GGA-PBE gives Ga2Al3Sb5 (#160) a calculated widest gap near the Fermi level of 0.350 eV and a calculated gap between filled and empty levels of 0.350 eV.

MACE-MPA-0 (machine-learned potential) predicts that the (001) face of reidite (ZrSiO4) (#88) (8.0 Å thick film) has a surface energy of 0.8 J/m2.

GGA-PBE gives the CoAgAs4 (010) surface (#14) (12.0 Å thick film) a surface energy of 0.5 J/m2.

GGA-PBEsol predicts that the orthorhombic MgGeN2 (100) surface (8.3 Å thick film) has a mean distance to the nearest neighbour of 1.851 Å, a distance between the film's outermost nuclei of 6.611 Å and a shortest distance between two atoms of 1.758 Å.